Simulation summary

Compound  Space group  Method  Result
Pd8Al2B  C2/m  r2SCAN  absorption cross section per unit volume of a small sphere in water from 400 to 700 nm 20 μm²/μm³; absorption cross section per unit volume of a small sphere in water from 700 to 1350 nm 5.5 μm²/μm³
Sc6TeSe2S3  C2/m  HSE06  calculated energy gap including spin-orbit interaction 0.00 eV
V2Ru  C2/m  r2SCAN  bare Drude plasma energy 5.54 eV; smallest principal Drude plasma energy ħω_p 5.20 eV; position of the lowest plasmon resonance 10.61 eV; solar absorptance of an opaque sample 35 %; visible light transmission (VLT) through a 10 nm film 12 %; hyperbolic window width 0.00 eV
TiIrGe  Ima2  r2SCAN  titanium 3d density of states at the Fermi energy per eV per titanium atom 1.13; iridium 5d density of states at the Fermi energy per eV per iridium atom 0.62; germanium 4s density of states at the Fermi energy per eV per germanium atom 0.022; germanium 4p density of states at the Fermi energy per eV per germanium atom 0.15